PBEsol on HSE06 geometries predicts that Ta at an interstitial site in zinc-blende gallium monoarsenide (F-43m, #216) (net charge +2, spin state S = 3/2, defect symmetry ~Td) has a total spin-up minus spin-down population of the As atoms of 0.93 electrons, a total spin-up minus spin-down population of the Ga atoms of 0.51 electrons and a total spin-up minus spin-down population of the Ta atoms of 1.56 electrons.